Calculated properties

When cadmium metastannate [R32, no. 155] is calculated with DFT-PBEsol (remark: doubtful: it includes the strain energy of another functional's geometry), the formation energy from the elements is -1.51 eV/atom.

When zinc tetraphosphide [P41212, no. 92] is calculated with PET-OMat-S (machine-learned potential), the formation energy from the elements is -0.09 eV/atom.

When Y2Au2MgSn [P3m1, no. 156] is calculated with DFT-PBE, the formation energy from the elements is -0.69 eV/atom.

When Cd2HgZnTe4 [P3m1] is calculated with DFT-PBE, the formation energy from the elements is -0.36 eV/atom.

We ran PET-OMat-S (machine-learned potential) on TiSn2 [I4/mcm, no. 140] and found that its formation energy from the elements is -0.23 eV/atom.

We ran DFT-PBE on La2BiAlO6 [P4/mmm, no. 123] and found that its formation energy from the elements is -2.34 eV/atom.

We ran DFT-PBE on 39R-carborundum (remark: doubtful: it includes the strain energy of another functional's geometry) and found that its formation energy from the elements is -0.28 eV/atom. When SiC (β, cubic, F-43m) is measured, the formation enthalpy is -65.3 kJ/mol (298 K).

We ran WC on Pb2GeSi5 [Cmm2] (remark: doubtful: it includes the strain energy of another functional's geometry) and found that its formation energy from the elements is 0.27 eV/atom.

We ran rev-vdW-DF2 on SnCdSe2 [P-6m2, no. 187] and found that its formation energy from the elements is -0.25 eV/atom.

We ran PBE+U on Cu2CoNiF6 [R-3, no. 148] and found that its formation energy from the elements is -1.81 eV/atom.

We ran optB88-vdW on Hf4Se5Te3 [Cm, no. 8] (Cm-ordered, unlike-pair fraction 50%) (remark: doubtful: it includes the strain energy of another functional's geometry) and found that its formation energy from the elements is -1.25 eV/atom.

We ran PET-OMAD-S (machine-learned potential) on In2GaN3 [P3m1, no. 156] and found that its formation energy from the elements is -0.15 eV/atom.

We ran SevenNet-0 (machine-learned potential) on MgZnO2 [P3m1, no. 156] and found that its formation energy from the elements is -2.07 eV/atom.

When CdSnPbCl6 [P312, no. 149] is calculated with PET-OMat-S (machine-learned potential), the formation energy from the elements is -1.23 eV/atom.

When In2GaAlO6 [Cm, no. 8] is calculated with MACE-MPA-0 (machine-learned potential), the formation energy from the elements is -2.15 eV/atom.

When CaMgPI [R3m, no. 160] is calculated with AM05, the formation energy from the elements is -1.11 eV/atom.

When V2SSeTe2 [P3m1, no. 156] is calculated with PBE+D3(BJ), the formation energy from the elements is -0.53 eV/atom.

We ran DFT-r2SCAN on Ge7C [P-43m, no. 215] and found that its formation energy from the elements is 0.31 eV/atom.

When Hf4AuMgAl6 [C2/m, no. 12] is calculated with DFT-PBE (remark: doubtful: it includes the strain energy of another functional's geometry), the formation energy from the elements is -0.40 eV/atom.

We ran PET-OMat-S (machine-learned potential) on Au4C3 [R-3m, no. 166] (remark: doubtful: it relaxed to a cell whose proportions differ from the given one's by over 8%) and found that its formation energy from the elements is 1.57 eV/atom.

When CrFe3O6 [R3] is calculated with vdW-DF-cx (remark: doubtful: it includes the strain energy of another functional's geometry), the formation energy from the elements is -1.58 eV/atom.

When Ti2CoAl3 [Pmm2, no. 25] is calculated with DFT (LDA) (remark: doubtful: it includes the strain energy of another functional's geometry), the formation energy from the elements is -0.41 eV/atom.

We ran DFT-PBE on Pb2NbSnO6 [I4mm, no. 107] (remark: doubtful: it includes the strain energy of another functional's geometry) and found that its formation energy from the elements is -1.76 eV/atom.

We ran DFT-PBE on NbZrTi2Si4 [Pmmm, no. 47] (remark: doubtful: it includes the strain energy of another functional's geometry) and found that its formation energy from the elements is -0.47 eV/atom.